formula & symmetry & system & functional & remark & result \\
\hline
AcLaS4 & Cm & (010) surface, 12.9 Å film & DFT-r2SCAN & - & electron affinity 2.68 eV \\
CoPTe & Pca21 & (010) surface, 17.4 Å film & DFT-HSE06 & - & ionization potential 5.34 eV \\
Cd3HgS3Se & Cm & (010) surface, 10.4 Å film & DFT-HSE06 & - & mean distance to the nearest neighbour 2.517 Å; distance between the film's outermost nuclei 9.006 Å; shortest distance between two atoms 2.439 Å \\
Sc-Ni-Cu compound ScNi2Cu4 & I4/mmm & - & DFT-r2SCAN & - & volume 12.5 Å³ per atom \\
magnesium cadmium mercury telluride (MgCdHgTe3) & Cm & (0 1 0)-oriented surface, 4.6 Å film & SCAN+rVV10 & doubtful: it includes the strain energy of another functional's geometry & surface energy 0.29 J/m² \\
Mg-Mn-Pt compound Mg5MnPt6 & Immm & (0 0 1)-oriented surface, 18.7 Å film & DFT-r2SCAN & - & density of states within about 0.2 eV of the Fermi level 0.294 states/eV per atom; spin polarisation near the Fermi level 3.60 %; largest spin moment on one atom 4.209 μB \\
zirconium palladium germanide (ZrPd3Ge2) & Pmc21 & Al replacing Ge (next to 8 Pd and 1 Zr), 1 in 8 & DFT-PBEsol & - & substitution energy -0.48 eV \\
Ba3In2O5Se & P4/mmm & Bi replacing Se, 1 in 4 & DFT-r2SCAN & - & lattice constant a 4.240 Å; lattice constant c 11.83 Å; mean distance from the doped site to its 22 nearest neighbours 3.925 Å; change in volume per atom 1.830 % \\